- U$_2$Ir$_2$In(100) surface [P4/mbm], 7.6 Å slab: GGA-PBEsol magnetic moment per atom 0.68 Bohr magnetons per atom
- Fe$_4$Co$_3$, thin film exposing the (001) face, around 10 Å thick, {100} surface in the parent cubic setting: PBEsol+SOC magnetic moment per atom 2.38 Bohr magnetons per atom
- RhPt2Al3, (110) film, about 8 Å thick, with Ru for the outermost Al: r2SCAN meta-GGA magnetic moment per atom 0.54 Bohr magnetons per atom
- ScMnRh$_2$(110) surface [Fm$\bar{3}$m], 4.4 Å slab: PBEsol+SOC magnetic moment per atom 0.97 Bohr magnetons per atom
- RbCaVI5Cl [P1]: GGA-PBEsol magnetic moment per atom 0.22 Bohr magnetons per atom
- V2Pd [P4/nmm], (100) surface, 7.4 Å film: r²SCAN+D3(BJ) (remark: doubtful) magnetic moment per atom 0.51 Bohr magnetons per atom
- Fe4Pd4Ni [I4/mmm]: r2SCAN meta-GGA magnetic moment per atom 1.58 Bohr magnetons per atom
- NiGaO3 [R-3]: DFT-LDA magnetic moment per atom 0.20 Bohr magnetons per atom
- Ti2VSn2S10 [C2/m], sheet, 2 layers: HSE06+D3(BJ) magnetic moment per atom 0.07 Bohr magnetons per atom
- EuGa [C2/m]: HSE06 hybrid DFT magnetic moment per atom 3.54 Bohr magnetons per atom
- InSnCrF6 [P3], sheet, 2 layers: HSE06 hybrid DFT magnetic moment per atom 0.33 Bohr magnetons per atom
- Ti$_2$Cr$_2$C$_3$(10$\bar{1}$1) surface [R$\bar{3}$m], 7.6 Å slab: r2SCAN meta-GGA magnetic moment per atom 0.38 Bohr magnetons per atom